DFT results

At the DD-PBE0 on HSE06 geometries level, the point defect $\mathrm{Be_{B}}$ in h-boron nitride (P6$_3$/mmc, hexagonal) (spin-1/2 center in the 0 charge state, approximate point group C2v, lattice fixed to experiment) shows a total boron spin population of -0.07 electrons, a total beryllium spin population of -0.01 electrons and a total nitrogen spin population of 1.08 electrons.
At the r2SCAN+rVV10 level, the etch step (*Si)GeCl3 + HF(g) + H2O(g) → *SiH + GeCl3F(g) + H2O(g) (HF breaking the last Ge-Si back bond, with H2O as the proton's relay) on Si(111), with one H on each top Si atom (1.15 nm² cell) shows an outward dipole moment of the cell at the TS relative to the unreacted surface of 0.09 e Å, a Hirshfeld partial charge on the reacting silicon in the transition state of 0.02 e, a Hirshfeld partial charge on the reacting germanium in the transition state of 0.38 e, a Hirshfeld partial charge on the reacting fluorine in the transition state of -0.21 e, a Hirshfeld partial charge on the reacting oxygen in the transition state of -0.14 e and a Δμ per cell along the outward normal (final minus initial surface, any gaseous product removed) of 0.42 e Å.
At the optB88-vdW//rev-vdW-DF2 level, Cu(CF$_3$C(O)CC(CF$_3$)O)* -> Cu* + CF$_3$C(O)CC(CF$_3$)O* on θ-CuAl$_2$(101), Al/Cu terminated (remark: the same calculation in rev-vdW-DF2 missed its lab check; an earlier saddle may be higher) shows a forward barrier E$_a$,fwd, referenced to the adsorbed reactant of 0.29 eV.
According to RPBE//rev-vdW-DF2, CH$_3$OH* dissociating to CH$_3$* + OH* on Mo(110) carrying 2.3 preadsorbed (Cp) per square nanometre (supercell area of 1.75 nm²) (remark: the clean surface's cell may differ in width) has an E$_{TS}$(covered) − E$_{TS}$(clean), both relative to the gas phase of 0.09 eV.
According to r2SCAN on HSE06 geometries, the point defect $\mathrm{Al_{Si}}$ in zircon (ZrSiO$_4$) (charge 0, spin 1/2, about Cs symmetry, nucleus: Si with 4 O at 1.62 to 1.64 Å, 3.98 Å from the atom with the most spin) (remark: a lower, rearranged state exists; the isotropic part lacks core polarization) has an isotropic HFCC of ²⁹Si of 1.10 MHz and an axial component b of the ²⁹Si hyperfine tensor (A∥ = a + 2b) of -0.17 MHz.
According to HSE06-D3(BJ)//r2SCAN+rVV10, the reaction O-H* + Ti(NMe2)4 → O-Ti(NMe2)3* + HNMe2 (first ligand exchange) on OH/H$_2$O-terminated GaN(0001) in a 3:1 ratio over all outermost Ga atoms (1.05 nm² supercell) (remark: not checked against measurements; the polar slab has an unscreened field) has an E$_{ads}$ before reaction (negative = bound) of -0.79 eV.
According to PBEsol on r2SCAN geometries, dissolved Na in RhAl (Pm-3m) (rich limits set by the pure elements or spontaneous vacancies, ignoring other compounds) (remark: the same calculation in r2SCAN missed its lab check; this route is in doubt) has an equilibrium activation energy Q for diffusion via Rh vacancies in the Rh-rich limit, measured from its lowest-energy site of 8.81 eV, an equilibrium E$_a$ for Al-vacancy-assisted diffusion from the ground-state site, Rh-rich of 2.32 eV, an equilibrium E$_a$ for Rh-vacancy-assisted diffusion from the ground-state site, Al-rich of 3.37 eV and an equilibrium activation energy Q for diffusion via Al vacancies in the Al-rich limit, measured from its lowest-energy site of 4.62 eV.
At the r²SCAN level, a free-standing 0.61 nm thick (110) film of Mo3Al (Pm-3n) (7 atomic layers, both faces Mo-terminated and cut 0.87 Å above the next Al layer, 300 K, current along [001]) (remark: not checked against measurements; magnetic here, unlike the bulk, perhaps spuriously; functionals differ widely on its moments) shows a ballistic conductance per unit width for a Fermi level shift of -0.2 eV of 6.21 G₀/nm, a ballistic conductance per unit width for a Fermi level shift of -0.1 eV of 6.05 G₀/nm, a ballistic conductance per unit width for a Fermi level shift of +0.1 eV of 5.55 G₀/nm and a ballistic conductance per unit width for a Fermi level shift of +0.2 eV of 6.24 G₀/nm.
According to r2SCAN-D4//ωB97X-D3(BJ), gas-phase dissociative electron ionization of the MoCl$_5$–tetrahydrofuran adduct, e⁻ + MoCl$_5$(thf) → MoCl$_4$(thf)⁺ + Cl + 2 e⁻ (thf: tetrahydrofuran) (remark: not checked against measurements) has an E$_{th}$ (thermochemical, 0 K) of 9.82 eV.
According to LAK on r2SCAN geometries, a Zn atom (bonded to 4 O; 3.51 Å from the defect) at an O vacancy holding one H (charge -1; as H on metal; the missing O was bonded to 2 In, 1 Ga and 1 Zn; nearest metals Zn at 2.0 Å, In at 2.2 Å, In at 2.3 Å, Ga at 2.5 Å and Ga at 3.3 Å) in amorphous 4:1:1 indium-gallium-zinc oxide (remark: such values missed their lab check; a learned potential made the glass; it may ionize in a larger cell; metals trap two of the electrons, and in HSE06 such forms are almost never as stable as charge +1) has a ⁶⁷Zn NMR quadrupolar coupling parameter C_Q of 14.7 MHz.
According to r²SCAN, a Si vacancy with added H near the interface of HfO2/SiO2 on Si0.75Ge0.25(001) strained to Si (3.1 Å deep in Si$_{0.75}$Ge$_{0.25}$, from interface 1 at its top (001) face bordering SiO$_2$) (remark: one site in one model; not checked against measurements) has a H dissociation energy to an interstitial site 6.6 Å into Si$_{0.75}$Ge$_{0.25}$, E$_F$ at E$_V$ of Si$_{0.75}$Ge$_{0.25}$ (positive if bound) of 2.15 eV.
According to HSE, B on Mg's site next to a vacancy of O in MgO (Fm-3m) (charge +2, spin 1/2, about Cs symmetry, nucleus: Mg with 5 O at 2.03 to 2.21 Å, 3.05 Å from the atom with the most spin, mean of 2 alike) (remark: the isotropic part lacks core polarization) has a smallest-magnitude principal value of the ²⁵Mg hyperfine tensor of -15.9 MHz, a principal value of A(²⁵Mg) with the second-largest magnitude of -15.9 MHz and a ²⁵Mg principal hyperfine coupling constant of largest magnitude of -20.9 MHz.
At the rev-vdW-DF2 level, an ordered monolayer of the silanetriol C7H10O3Si (O-H* + R-Si(OH)3 → O-Si(OH)2R* + H2O, R = benzyl) on 4H-SiC(0001) surface with 1 ML OH (one per outermost Si atom) (molecular coverage 3.49 nm⁻², 2 per periodic cell) (remark: not checked against measurements; on the hexagonally stacked one of this polytype's two terraces; the silanes aren't cross-linked) shows an average reaction energy per adsorbate (uncoated surface and gas as reference, negative = favourable) of -0.80 eV and an areal reaction energy ΔE/A (uncoated surface and gas as reference, ΔE < 0 favorable) of -2.8 eV/nm².
According to ωB97X-D3(BJ), the insertion SiH$_2$I$_2$(g) + SiHCl(g) → SiH$_2$ClSiHI$_2$(g) has a Si–H distance in the product (broken bond) of 3.12 Å, a BO_Mayer(Si–H) of the broken bond in the product of 0.00, a Si-Si distance (new bond in the product) of 2.31 Å, a Si-Si Mayer bond order (new bond in the product) of 0.92, a length of the new silicon–hydrogen bond in the reaction product of 1.48 Å and a Mayer bond order (MBO) of the newly formed Si–H bond in the product of 0.95.
At the RPBE on rescaled rev-vdW-DF2 geometries level, the Rh_Pd defect 1.9 Å below the Pd(100) surface (remark: the same calculation in rev-vdW-DF2 missed its lab check on pure metals) shows a reaction energy ΔE for host + Rh(s) → Rh-substituted host + Pd(s) of 0.27 eV and an E$_{segr}$ from a like site at 3.9 Å depth to this site (negative if exothermic) of 0.01 eV.
According to RPBE ΔSCF on r2SCAN+rVV10 geometries, a Cl atom (bonded to 3 W of the surface) of reacted SiH3Cl (split into SiH3 (on W) and Cl (on W)) on pristine W(110) (coverage 0.88 × 10¹⁴ cm⁻²) (remark: not checked against measurements; other products may be lower) has a ΔBE(Cl 2p3/2) vs. Cl bonded to Si in SiH$_3$Cl(g) (adsorbate-free surface work function Φ added) of -1.88 eV.
At the r2SCAN+rVV10 level, a Sn atom (in C6H18N3Sn; bonded to 3 N, and to Ge of the surface) of reacted Sn(NMe2)4 (split into C6H18N3Sn (on Ge and Si) and C2H6N (on Si)) on (100)-oriented Si$_{0.5}$Ge$_{0.5}$ with a bare surface (tilted dimers, p(2×2) superstructure) (coverage 0.82 × 10¹⁴ cm⁻²) (remark: one random arrangement of the alloy; other products may be lower) shows a d$_{min}$(Sn–N) of 2.03 Å, a Sn-N bond length (max) of 2.36 Å, an adsorbate–surface Sn–Ge bond length of 2.66 Å and a z coordinate relative to the highest non-hydrogen atom of the slab without adsorbate of 1.8 Å.
At the PBEsol ΔSCF on HSE06 geometries level, a Si atom (bonded to 3 O at 1.62 to 1.63 Å and 1 Si at 2.60 Å; 1.3 Å from the defect's centre; 3.5 Å into the amorphous SiO2 from the interface) at an O vacancy (charge 0; 3.4 Å into the amorphous SiO2 from the interface) in a stack of monoclinic HfO$_2$(001) slab supported on non-crystalline SiO$_2$ (remark: atoms' shifts narrowly missed their lab check; one small model of the interface; the frozen core made Si's shifts 12% too large in test molecules) shows a ΔBE (Si 2p, same atom, with defect minus without) of -0.58 eV, an initial-state term of ΔE$_B$(Si 2p) relative to the same atom in the defect-free model of 0.00 eV and a final-state contribution to the Si 2p core-level shift relative to the same atom without the defect of -0.58 eV.
According to DD-r2SCAN, the $\mathrm{H_{i}}$–$\mathrm{C_{Al}}$ center in corundum (alumina) (lowest-energy configuration for each charge state) (remark: depends on the cell's size; not checked against measurements) has a relaxation volume for q = +2, E$_F$ at the VBM of 6.7 Å^3, a V$_{rel}$ (q = +2, E$_F$ = CBM) of 22.8 Å^3, a rate of change of the formation energy with equibiaxial tensile strain in (001), charge +2, Fermi level at the top of the valence band of 182 meV/%, a strain derivative of the defect formation energy for uniaxial stress along [100] (tensile strain positive), charge state +2, E$_F$ at the VBM, minimum over defect orientations of 45 meV/% and a max ∂E$_{form}$/∂ε for [100] uniaxial stress, tension positive, maximum taken over orientations, charge state q = +2, ε$_F$ = VBM of 81 meV/%.
At the r²SCAN level, a Zn atom (bonded to 6 O; to 5 O without the defect; 3.63 Å from the defect) at an O vacancy with one H 3.4 Å away (charge -1; as H on metal; the missing O was bonded to 3 In and 1 Zn; the metals nearest to the vacant site are Zn at 1.6 Å, In at 1.9 Å, In at 1.9 Å, In at 2.8 Å and In at 3.4 Å) in amorphous In-Zn oxide (In:Zn = 1:1) (remark: such values missed their lab check; a learned potential made the glass; it may ionize in a larger cell; metals trap two of the electrons, and in HSE06 such forms are almost never as stable as charge +1) shows a ⁶⁷Zn NMR quadrupolar coupling parameter C_Q of 23.7 MHz and an EFG asymmetry parameter η of 0.61.
According to LC-ωPBE, a Ge DB (Ge_2Si back-bonded) near SiO$_2$/relaxed Si$_{0.25}$Ge$_{0.75}$(001) (0.5 Å into the Si0.25Ge0.75 from interface 2, total charge 0, reaction: Ge• + HF → Ge-F + H) (remark: one path at one site in one model; not checked against measurements) has an initial-state energy, E$_{IS}$, with the lone neutral dangling bond and HF in the gas phase as the energy zero of -0.13 eV, a final-state energy, E$_{FS}$, with the bare neutral dangling bond and HF in the gas phase as the energy zero of 1.18 eV and an asymptotic reaction energy (separated reactants to separated products) of 1.13 eV.
According to r²SCAN, Mn segregated to the (21$\bar{3}$1) twin boundary of hcp Ru (replacing Ru at the most open boundary site, coverage of one solute atom per 0.93 nm²) (remark: this method missed its lab check) has a solute segregation energy, referenced to a substitutional site in bulk Ru (negative values favour segregation) of -0.29 eV.
According to r2SCAN+rVV10, a single Na atom adsorbed on bare Ge(100) in the p(2×2) asymmetric-dimer reconstruction (remark: it lies within the top layers, so is no ordinary adatom; may depend on the cell and k-mesh) has a shortest distance to an Ge atom at the most stable adsorption site of 2.88 Å, a vertical distance above the outermost atom of the clean surface, at the minimum-energy site of -0.06 Å, a Bader charge at the preferred adsorption site of 0.86 e and an adatom local spin magnetic moment, magnitude, by Hirshfeld analysis at the energetically most favorable site of 0.00 Bohr magnetons.
According to r2SCAN+rVV10, free-standing TiO$_2$ in the rutile structure (P42/mnm, (110) slab, thickness = 6 cation layers) ((2×1) surface supercell, unpassivated, 2 La_Ti + 1 V_O per 38 Å², dopants in the top cation layer) (remark: not checked against measurements) has a solution energy (taking up hexagonal La2O3 and giving off rutile TiO2) of 0.245 eV per La and a change in vacuum-level offset upon doping (face nearer the dopants minus far face) of -0.23 eV.